Computed values

1. Mo(110), with half a layer of O in threefold hollows (2×1), Mo atom (in F4Mo; bonded to 4 F, and to 2 O of the surface) of reacted MoF6 (split into F4Mo (on Mo and O) and 2 × F (on Mo)), coverage 0.89 per nm²: PBEsol ΔSCF on r2SCAN+rVV10 geometries (remark: its lab check passed, but had no case like this; other products may be lower; less sure for a transition metal in a compound) BE(Mo 3d5/2) relative to the Fermi edge with single-line experimental calibration 230.43 eV, Mo 3d5/2 core-level shift with respect to the substrate line 2.54 eV
2. clean NiAl(110), surface Ni atom (bonded to 6 Al and 4 Ni, and to C of the adsorbate; level with the adsorbate-free surface's top heavy atom) beside reacted COS (split into CO (on Ni) and S (on Al and Ni)), θ = 1.08 nm⁻²: r2SCAN+rVV10 (remark: other products may be lower) minimum Ni–Al bond length 2.48 Å, longest Ni–Al bond length 2.56 Å, shortest Ni–Ni bond 2.84 Å, longest Ni-Ni bond distance 2.96 Å, bond length between surface Ni and adsorbate C 1.75 Å
3. C15 TiCr2, at the r2SCAN equilibrium geometry: LAK Fermi velocity averaged over the Fermi surface 4.89 ×10⁵ m/s
4. CHCCHCHC adsorbed on W(110): rev-vdW-DF2 (remark: this method missed its lab check) formation energy ΔEf with respect to gaseous CH4 and H2 2.82 eV
5. Ti_2 on one layer of hexagonal BN (h-BN), unreacted with the surface: DFT-PBEsol (remark: the same calculation in r2SCAN+rVV10 missed its lab check) energy of the heaped or upright form less the flat-lying form 1.17 eV
6. amorphous InGaZnO4 (cooled at 3 K/ps), defect-free, quenched sample 8: HSE06 ΔSCF on r2SCAN geometries (remark: such values missed their lab check; a learned potential made the glass) change in the mean O 1s − In 3d binding energy difference relative to crystalline In2O3 -0.03 eV, change in mean [BE(O 1s) − BE(Ga 2p)] vs. crystalline β-Ga2O3 -0.28 eV, change in the mean O 1s − Zn 2p binding energy difference relative to crystalline ZnO -0.41 eV
7. Si–H bond oxidation in SiF3-H by aqueous HO2⁻, stepwise oxidative pathway, 1 M etchant, 3 added explicit waters: ωB97M-V/SMD//B3LYP-D4 (remark: this method missed its lab check; no saddle was found, so a constrained structure stands in for it; in ωB97M-V/SMD it lies below a neighboring minimum, so is no barrier from that side) Gibbs free energy change at 25 °C from the separated reactants to transition state 1 (Si-O bond-forming step) 12.7 kJ mol⁻¹
8. RhCl2 on Si-terminated RhSi(011) in the MnP structure, indexed with b < a < c: rev-vdW-DF2 (remark: some starts fell apart, so it may be short-lived) net QTAIM charge on the adsorbate -1.20 e, ΔΦ upon adsorption (1 adsorbate per 1.58 nm²) 0.46 eV, highest-frequency harmonic mode of the adsorbate 306 cm^-1
9. gaseous TiCl, name: titanium monochloride: binary-encounter-Bethe (BEB) theory on Hartree-Fock orbitals with an ωB97M-V threshold (remark: not checked against measurements; Hartree-Fock's electronic state may differ from DFT's) electron-impact ionization rate constant (Maxwellian EEDF, Te = 2 eV) 9.4e-16 m³/s, electron-impact ionization rate constant (Maxwellian EEDF, Te = 3 eV) 4.5e-15 m³/s, electron-impact ionization rate constant (Maxwellian EEDF, Te = 5 eV) 1.9e-14 m³/s, electron-impact ionization rate constant (Maxwellian EEDF, Te = 10 eV) 7.3e-14 m³/s
10. hydroxylated monoclinic ZrO2(-111) surface with a bridging OH density of 4.5 nm⁻², reaction O-H* + Hf(NEtMe)4 → O-Hf(NEtMe)3* + HNEtMe (first ligand exchange), cell cross-section 1.33 nm² parallel to the surface: ωB97M-V//r2SCAN+rVV10 (remark: not checked against measurements) ΔE_ads before reaction (negative if bound) -2.41 eV, net reaction energy including product desorption, from separated reactants to separated products -2.56 eV, energy change from the separated reactants to the separated products, at the energetically preferred site found -3.33 eV, reaction energy to the adsorbed product state, referenced to the separated reactants, before desorption -3.16 eV, product desorption energy 0.60 eV
11. amorphous Si3N4 with 4.3 NH2 and 4.3 NH per nm², etch step (*N)3Si(NH2) + HF(g) + HF(g) → (*N)2SiF(NH2) + *NH + HF(g) (HF breaking the Si-N back bond, with a second HF as the proton's relay), one Si at the site coordinated before the step to N at 1.73, 1.73, 1.79 and 1.79 Å, 1.16 nm² simulation cell: transition-state theory on HSE06-D3(BJ)//r2SCAN+rVV10 (remark: r2SCAN+rVV10 missed its lab check on barriers; a higher saddle may lie on the way; its edge-sharing tetrahedra may be unusually reactive; one patch of a glass that a learned potential made; one site of one small amorphous model; the saddle may be that of another motion; the surface is metastable, as it has a lower form) log10 of the first-order rate constant in s⁻¹ for reaction of the adsorbed reactant at 25 °C -0.9, log10 of the first-order rate constant in s⁻¹ for reaction of the adsorbed reactant at 250 °C 4.9, log10 of the first-order rate constant in s⁻¹ for reaction of the adsorbed reactant at 600 °C 8.0
12. gaseous SnCl2(OMe), name: dichloro(methoxo)tin: B2GP-PLYP-D3(BJ)//ωB97X-D3(BJ) (remark: not checked against measurements) vertical ionization potential 9.14 eV, IP_ad 8.29 eV, vertical EA 2.99 eV, EA (adiabatic) 3.84 eV, negative-ion vertical detachment energy 4.42 eV
13. gas-phase dissociative electron attachment e⁻ + SbH2(OEt) → SbH2⁻ + OEt: ωB97M-V//ωB97X-D3(BJ) (remark: not checked against measurements; a structure keeps a stray imaginary mode) thermodynamic threshold energy at 0 K 1.34 eV
14. α-phase Al2O3(0001) surface after hydroxylation, with an areal density of bridging OH of 15.3 nm⁻², reaction O-H* + AlMe3 → O-AlMe2* + CH4 (first ligand exchange), cell cross-section 1.37 nm² parallel to the surface: r2SCAN+rVV10 d(H–C) at the TS (bond formed) 1.50 Å, d(Al–O) at the TS (bond formed) 1.98 Å, R(O-H) in the transition-state geometry, bond broken 1.15 Å, R(Al-C) in the transition-state geometry, bond broken 2.17 Å, lower bound on the imaginary frequency of the transition state 926 cm^-1
15. CH3CHNCH3 adsorbed on Ru(10-11): detailed balance with unit sticking on optB88-vdW//rev-vdW-DF2 (remark: the same calculation in rev-vdW-DF2 missed its lab check on binding energies) base-10 logarithm of the desorption rate constant in s⁻¹ at 200 °C -4.3, base-10 logarithm of the desorption rate constant in s⁻¹ at 300 °C -0.3, base-10 logarithm of the desorption rate constant in s⁻¹ at 400 °C 2.4
16. aqueous cleavage of the Si-N bond of Si(NH2)2F-NHSiH3 (a cluster model of silicon nitride) by water (helped by NH4⁺), 1 M etchant, 3 more waters treated explicitly, associative channel: ωB97M-V/SMD//B3LYP-D4 (remark: this method missed its lab check; the change with temperature is unreliable; ωB97M-V's Si-N barriers are far below those from measured etch rates) Δ‡G at 80 °C (greatest increase from the reactants or any preceding local minimum) 58.0 kJ mol⁻¹, base-10 logarithm of the per-bond Eyring rate in s⁻¹ at 80 °C and an etchant concentration of 1 mol L⁻¹ 4.3
17. rupture of the silicon–carbon bond of the low-k organosilicate model compound SiF3-CH3 by the NH2O⁻ anion in an aqueous medium, 1 M etchant, 3 more waters treated explicitly, associative channel: r2SCAN-D4/SMD//B3LYP-D4 (remark: this method missed its lab check) G_rel of the product complex (25 °C, reference: infinitely separated reactants) -141.8 kJ mol⁻¹
18. amorphous TiO2 film surface with an areal OH density of 4.1/nm², reaction O-H* + TiCl4 → O-TiCl3* + HCl at a full inhibitor layer of butanethiol (bound by BuSH + OH* → C4H9S* + H2O; 2.7 per nm²), cell footprint 1.46 nm²: rev-vdW-DF2//r2SCAN+rVV10 (remark: not checked against measurements; one patch of a glass that a learned potential made; the separated products may be too high) net reaction energy with reactants and products at infinite separation -0.34 eV
19. an isolated pair of neutral Ba and Tl atoms, lowest electronic state found, spin-unrestricted: scalar-relativistic r2SCAN (remark: spin-contaminated, so the true ground state's may differ) number of excess majority-spin electrons at a distance of 1 Å 1
20. the gas-phase dissociative ionization e⁻ + BiCl3 → BiCl2 + Cl⁺ + 2 e⁻: r2SCAN-D4//ωB97X-D3(BJ) (remark: not checked against measurements) thermodynamic threshold energy at 0 K 16.16 eV
21. Ir [Fm-3m], freestanding 1.11 nm (111) film, slab of 5 atomic layers, ordered F adlayer (7.8 atoms/nm²) on the top surface, 300 K, transport along [10-1]: RPBE on rescaled r2SCAN geometries (remark: not checked against measurements) ballistic conductance per unit width at E − EF = -0.2 eV 21.0 G₀/nm, ballistic conductance per unit width at E − EF = -0.1 eV 22.1 G₀/nm, ballistic conductance per unit width at E − EF = +0.1 eV 19.6 G₀/nm, ballistic conductance per unit width at E − EF = +0.2 eV 19.9 G₀/nm
22. wurtzite CdSe [P63mc], C on Se's site: hybrid DFT (HSE06) zero-phonon line energy E_ZPL for capture of an electron by the defect with charge 0 0.86 eV, lattice relaxation energy for electron capture by the 0 charge state 0.44 eV, mean phonon energy of the q → q − 1 electron-capture transition with q = 0 22 meV, lower-bound estimate of the Huang–Rhys parameter S for electron trapping in charge state 0 20.3, classical electron capture barrier for charge state 0 0.10 eV, emission maximum assuming radiative electron capture by a center of charge 0 0.42 eV
23. GaAs [F-43m], Ga on As's site at the perfect screw dislocation, Burgers vector 1/2⟨110⟩, line along ⟨110⟩, core structure: glide set, reconstructed with a double period, one defect per 16.0 Å of line: HSE06 on r2SCAN geometries (remark: not checked against measurements) lowest-formation-energy charge state in the dislocation core, EF at midgap 0.00 e, equilibrium charge state q in the bulk for EF = E_VBM + Eg/2 -1 e, core-site defect level (0/-1) above bulk Ev 0.76 eV, core-site defect level (-1/-2) above bulk Ev 0.96 eV, (+1/0) transition level above the bulk valence band maximum for the defect in bulk material 0.13 eV, (0/-1) transition level above the bulk valence band maximum for the defect in bulk material 0.33 eV
24. hydroxylated (101) surface of α-cristobalite SiO2, 4.9 OH nm⁻², all single silanols, reaction O-H* + SiMe2(NMe2)2 → O-SiMe(NMe2)2* + CH4 (first ligand exchange), cell cross-section 1.63 nm² parallel to the surface: transition-state theory on HSE06-D3(BJ)//r2SCAN+rVV10 (remark: r2SCAN+rVV10 missed its lab check on barriers) log₁₀ of the first-order rate constant for reaction from the adsorbed state, in s⁻¹, at 100 °C -15.5, log₁₀ of the first-order rate constant for reaction from the adsorbed state, in s⁻¹, at 200 °C -9.5, log₁₀ of the first-order rate constant for reaction from the adsorbed state, in s⁻¹, at 300 °C -5.5, log₁₀ of the first-order rate constant for reaction from the adsorbed state, in s⁻¹, at 400 °C -2.8
25. 2H-MoS2, complex formed by interstitial H and a Nb dopant on a Mo site, 2H polytype, at the measured lattice, charge 0, Cs symmetry, local vibrational mode: the highest of 3, mainly a stretch of S-H: hybrid DFT (HSE06) (remark: the structure may be metastable in r2SCAN) ω_harm 2536 cm^-1
26. fluorosilicate glass (SiOF) with 7% F (modelled as Si36F8O68), one Kr atom, at one cell's lowest site, centred 3.3 Å from the nearest atom of the undisturbed glass, closest contact Kr to F 3.32 Å, at rest: r2SCAN+rVV10 (remark: the glass is a bond-switching model) q_Bader(Kr) 0.02 e, greatest distance moved by any atom of the glass 0.03 Å, distortion energy of the glass matrix 0.00 eV
27. bixbyite In2O3 [Ia-3], interstitial O next to interstitial O, charge +1, spin 1/2, about C1 symmetry, nucleus: In with 6 O at 2.08 to 2.23 Å, 3.13 Å from the atom with the most spin: hybrid DFT (HSE06) (remark: the isotropic part lacks core polarization) isotropic hyperfine coupling constant a_iso for ¹¹⁵In -24.2 MHz, ¹¹⁵In dipolar hyperfine coupling T (A∥ = A_iso + 2T) 1.61 MHz
28. clean rhodium (111) surface, reaction HfCl4 → HfCl3* + Cl*, cell footprint 0.99 nm²: RPBE//r2SCAN+rVV10 (remark: not checked against measurements; its electronic state is in doubt; r2SCAN+rVV10's magnetism here may be an artefact) E(adsorbed products) − E(separated reactants) -0.17 eV
29. Cu3Au-type PdCu3: r2SCAN + Boltzmann transport with electron-phonon scattering (remark: this method missed its lab check) phonon-limited electrical resistivity at 295 K 2.75 μΩ cm, phonon-limited electron mean free path at 295 K, calculated as ρλ divided by the phonon-limited resistivity 29.4 nm
30. solid C8H20GeN2O2 (SMILES CN(C)CC[O][Ge][O]CCN(C)C), molecular crystal, space group P212121, 8 formula units per primitive cell: PBE0-D4//rev-vdW-DF2 (remark: the same calculation in rev-vdW-DF2 missed its lab check on differences between like compounds) sublimation energy at 0 K without ZPE 85.3 kJ mol⁻¹, sublimation enthalpy at 298 K from the static energy with a −2RT correction 80.3 kJ mol⁻¹, D4 dispersion contribution to the static sublimation energy 85.7 kJ mol⁻¹
31. an isolated pair of neutral B and K atoms, lowest electronic state found, relative to the separate atoms: scalar-relativistic CCSD(T) (remark: not checked against measurements) potential energy of interaction with the atoms 0.07 Å apart 12163.6 eV, potential energy of interaction with the atoms 0.1 Å apart 7207.0 eV, potential energy of interaction with the atoms 0.125 Å apart 5080.8 eV, potential energy of interaction with the atoms 0.15 Å apart 3774.2 eV, potential energy of interaction with the atoms 0.2 Å apart 2291.4 eV, potential energy of interaction with the atoms 0.25 Å apart 1483.1 eV
32. 2H-WS2 [P63/mmc], In on W's site: r2SCAN+rVV10 with HSE06 band edges (remark: such peaks were too low in GaN; this method missed its lab check on levels) emission maximum assuming radiative electron capture by a center of charge 0 1.07 eV